DFT results

Compound, System, Functional, Remark, Initial-state O 1s core-level binding energy shift relative to the O average in the defect-free film [eV], Initial-state O 1s core-level shift (CLS) from the same atom's binding energy in the pristine structure [eV]
low-density non-crystalline InGaZnO₄ (mass density 5.24 g/cm³), "O atom (bonded to 2 In and 1 Ga; 3.87 Å from the defect) at an O vacancy (charge +2; the missing O was bonded to 2 In and 2 Zn; nearest metals In at 2.4 Å, Zn at 2.4 Å, Zn at 2.5 Å, In at 2.7 Å and Ga at 3.4 Å)", DFT (r2SCAN), "not checked against measurements; a learned potential made the glass; without the cell's charged background, about 0.2 eV higher per unit of positive charge; with the core hole its sign may differ", 0.55, 0.09